Simulation summary

Formula, System, Functional, Remark, Adsorption free energy in the harmonic approximation at 200 °C and 10 Pa [eV], Adsorption free energy in the harmonic approximation at 300 °C and 10 Pa [eV], Adsorption free energy in the harmonic approximation at 400 °C and 10 Pa [eV]
MoO2(acac)2 adsorbed on Mo(111), acac: acetylacetonate, optB88-vdW//rev-vdW-DF2, "the same calculation in rev-vdW-DF2 missed its lab check on binding energies; some starts fell apart, so it may be short-lived", -5.10, -4.71, -4.34